## MgGeAs2 [I-42d], (110) surface, 4.2 Å film
DFT (r2SCAN) results
computed band gap: 1.33 eV

## Cd2Hg4S3Te3 [P3m1], Se substituting for S (next to 3 Cd and 1 Hg), 1 in 9
DFT-PBEsol results
ΔE_sub: -0.04 eV

## AgAlTe2 [R-3m], neutral V_Te center, 28-atom supercell, referenced to the pure elements
PET-OMat-S (machine-learned potential) results
defect formation enthalpy ΔH_f: 0.86 eV

## Bi4SSe5, Ga_Bi center (site 2 of 4) in a sheet, 1/8 substitution
PBE0@PBE results
ionisation energy: 6.56 eV